Simulation summary

Compound; Space group; Method; Shear modulus [GPa]; Tensile modulus [GPa]
Heusler HfInPd2; -; DFT-LDA; 39; 109
Mg-Pt-Ag compound Mg4Pt2Ag; R-3m, No. 166; DFT (r2SCAN); 35; 93
yttrium silver oxide YAgO2; P6_3/mmc, No. 194; DFT (r2SCAN); 31; 84
Y2CoAl8; P4/mmm; DFT (r2SCAN); 75; 178
zirconium copper silicide Zr2CuSi2; C2/m, No. 12; DFT (r2SCAN); 98; 242
Rb2SeS2; Cmc21; r2SCAN+rVV10; 12; 29
calcium titanium oxide Ca2Ti3O8; C2/m, No. 12; DFT (r2SCAN); 58; 153
AgHg2AlS4; I-42m; r2SCAN+rVV10; 15; 42
strontium titanium niobium oxide Sr3TiNb4O15; Pc, No. 7; DFT (r2SCAN); 60; 155
indium selenide In3Se4; R-3m, No. 166; DFT (r2SCAN); 15; 39
lanthanum iron rhodium germanide LaFeRhGe2; I-4m2, No. 119; DFT (r2SCAN); 42; 113
Mg3Al2S6; R3; r2SCAN+rVV10; 20; 52
vanadium phosphide V2P; Pnma, No. 62; DFT (r2SCAN); 116; 295
barium tin oxide Ba2Sn3O8; C2/m, No. 12; DFT (r2SCAN); 37; 100
Zr-Al compound Zr5Al3; I4/mcm, No. 140; DFT (r2SCAN); 58; 147
Ag2MgSiS4; Pc; r2SCAN+rVV10; 16; 44